Calculated properties

We ran ωB97M-V/SMD//B3LYP-D4 on the transition state in the aqueous cleavage of the Si-O bond of Si(CH3)3-OSi(OH)3 (a cluster model of a silylated oxide or low-k film) by water (helped by H2SO4) (3 further explicit waters, etchant at 1 mol/L, its parts already together, direct path with no adduct; at this point: Si-O forms, Si-O breaks and H transfer) and found that its Si-O Wiberg bond order (bond to the leaving group) is 0.43, its IAO-derived charge of the silicon center is 1.52 e, its q_IAO(leaving O) is -0.84 e and its Wiberg bond order (WBO) of the forming silicon–oxygen bond is 0.18.
We ran ωB97M-V/SMD//B3LYP-D4 on the third transition state in the aqueous cleavage of the Si-O bond of SiF3-OSi(CH3)3 (a cluster model of a silylated oxide or low-k film) by water (helped by H3PO4) (3 further explicit waters, etchant at 1 mol/L, associative path; at this point: H transfer) and found that its Si-O Wiberg bond order (bond to the leaving group) is 0.50, its IAO-derived charge of the silicon center is 2.01 e and its q_IAO(leaving O) is -0.90 e.
We ran ωB97M-V/SMD//B3LYP-D4 on the second intermediate in the aqueous cleavage of the Si-O bond of Si(OSiH3)2F-OSiH3 (a cluster model of SiO2) by water (helped by NH4⁺) (3 further explicit waters, etchant at 1 mol/L, associative path; at this point: adduct) and found that its Si-O Wiberg bond order (bond to the leaving group) is 0.52, its IAO-derived charge of the silicon center is 1.90 e and its q_IAO(leaving O) is -0.98 e.
We ran ωB97M-V/SMD//B3LYP-D4 on the third intermediate in the aqueous cleavage of the Si-O bond of Si(OH)F2-OSi(OH)3 (a cluster model of SiO2) by acid hydrolysis with H3O⁺ (3 further explicit waters, etchant at 1 mol/L, associative path; at this point: adduct) and found that its Si-O Wiberg bond order (bond to the leaving group) is 0.39, its IAO-derived charge of the silicon center is 1.99 e and its q_IAO(leaving O) is -0.88 e.
We ran ωB97M-V/SMD//B3LYP-D4 on the second intermediate in the aqueous cleavage of the Si-O bond of Si(OSiH3)2(OH)-OSiH3 (a cluster model of SiO2) by HF2⁻ (3 further explicit waters, etchant at 1 mol/L, associative path; at this point: adduct) and found that its Si-O Wiberg bond order (bond to the leaving group) is 0.39, its IAO-derived charge of the silicon center is 1.90 e, its q_IAO(leaving O) is -0.87 e and its new-bond Si–F Wiberg index is 0.50.
When the first transition state in the aqueous cleavage of the Si-O bond of Si(OH)3-OH by HF (2 further explicit waters, etchant at 1 mol/L, associative path; at this point: Si-F forms and 2 H transfers) is calculated with ωB97M-V/SMD//B3LYP-D4, the Si-O Wiberg bond order (bond to the leaving group) is 0.67, the IAO-derived charge of the silicon center is 1.92 e, the q_IAO(leaving O) is -0.89 e and the Wiberg bond order (WBO) of the forming silicon–fluorine bond is 0.24.
We ran ωB97M-V/SMD//B3LYP-D4 on the first transition state along the H3PO4-mediated Si–O hydrolysis pathway of an aqueous Si(OH)2F-OSiH3 cluster representing SiO2 (3 further explicit waters, etchant at 1 mol/L, associative path; at this point: Si-O forms) and found that its Si-O Wiberg bond order (bond to the leaving group) is 0.73, its IAO-derived charge of the silicon center is 1.95 e, its q_IAO(leaving O) is -1.01 e and its Wiberg bond order (WBO) of the forming silicon–oxygen bond is 0.21.
When the intermediate in the aqueous cleavage of the Si-O bond of Si(OH)3-OSi(OH)3 (a cluster model of SiO2) by water (1 further explicit water, in pure water, associative path; at this point: adduct) is calculated with ωB97M-V/SMD//B3LYP-D4, the Si-O Wiberg bond order (bond to the leaving group) is 0.65, the IAO-derived charge of the silicon center is 1.89 e and the q_IAO(leaving O) is -1.03 e.
We ran ωB97M-V/SMD//B3LYP-D4 on the first transition state in the aqueous cleavage of the Si-O bond of Si(C2H5)(OH)2-OSiH3 (a cluster model of a low-k film or a silane's monolayer) by OH⁻ (3 further explicit waters, etchant at 1 mol/L, associative path; at this point: Si-O forms) and found that its Si-O Wiberg bond order (bond to the leaving group) is 0.62, its IAO-derived charge of the silicon center is 1.77 e, its q_IAO(leaving O) is -1.03 e and its Wiberg bond order (WBO) of the forming silicon–oxygen bond is 0.22.
When the fourth transition state in the aqueous cleavage of the Si-O bond of Si(OSiH3)3-OH (a cluster model of SiO2) by NH3 (3 further explicit waters, etchant at 1 mol/L, associative path; at this point: Si-O breaks) is calculated with ωB97M-V/SMD//B3LYP-D4, the Si-O Wiberg bond order (bond to the leaving group) is 0.15, the IAO-derived charge of the silicon center is 1.82 e and the q_IAO(leaving O) is -0.76 e.
When the first transition state in the aqueous cleavage of the Si-O bond of SiF3-OB(OH)3⁻ (a cluster model of borosilicate glass) by F⁻ (3 further explicit waters, etchant at 1 mol/L, associative path; at this point: Si-F forms) is calculated with ωB97M-V/SMD//B3LYP-D4 (remark: continuum solvation is poor at so high a charge), the Si-O Wiberg bond order (bond to the leaving group) is 0.89, the IAO-derived charge of the silicon center is 2.07 e, the q_IAO(leaving O) is -0.93 e and the Wiberg bond order (WBO) of the forming silicon–fluorine bond is 0.11.
We ran ωB97M-V/SMD//B3LYP-D4 on the first intermediate in the aqueous cleavage of the Si-O bond of Si(OH)F2-OSiH3 (a cluster model of SiO2) by two HF (3 further explicit waters, etchant at 1 mol/L, its parts already together, associative path; at this point: adduct) and found that its Si-O Wiberg bond order (bond to the leaving group) is 0.66, its IAO-derived charge of the silicon center is 2.01 e and its q_IAO(leaving O) is -1.01 e.
When the first intermediate (INT1) of the Si(OH)F2-OSi(OH)3 + HF2⁻ reaction in water (Si–O bond cleavage, cluster model of SiO2) (3 further explicit waters, etchant at 1 mol/L, associative path; at this point: adduct) is calculated with ωB97M-V/SMD//B3LYP-D4, the Si-O Wiberg bond order (bond to the leaving group) is 0.68, the IAO-derived charge of the silicon center is 2.00 e and the q_IAO(leaving O) is -1.03 e.
When the second transition state in the aqueous cleavage of the Si-O bond of Si(CH3)(OH)2-OSiH3 (a cluster model of a low-k organosilicate) by H3PO4 with H3O⁺ (3 further explicit waters, etchant at 1 mol/L, its parts already together, associative path; at this point: Si-O breaks and H transfer) is calculated with ωB97M-V/SMD//B3LYP-D4, the Si-O Wiberg bond order (bond to the leaving group) is 0.41, the IAO-derived charge of the silicon center is 1.77 e and the q_IAO(leaving O) is -0.91 e.
When the second transition state in the aqueous cleavage of the Si-O bond of Si(OSiH3)2F-OSiH3 (a cluster model of SiO2) by H2O2 (keeping its O-O bond) (3 further explicit waters, etchant at 1 mol/L, associative path; at this point: H transfer) is calculated with ωB97M-V/SMD//B3LYP-D4, the Si-O Wiberg bond order (bond to the leaving group) is 0.44, the IAO-derived charge of the silicon center is 1.90 e and the q_IAO(leaving O) is -0.89 e.
We ran ωB97M-V/SMD//B3LYP-D4 on the first intermediate in the aqueous cleavage of the Si-O bond of SiF3-OAs(OH)2 (a cluster model of arsenic-doped oxide) by F⁻ (3 further explicit waters, etchant at 1 mol/L, associative path; at this point: adduct) and found that its Si-O Wiberg bond order (bond to the leaving group) is 0.73, its IAO-derived charge of the silicon center is 2.02 e and its q_IAO(leaving O) is -0.98 e.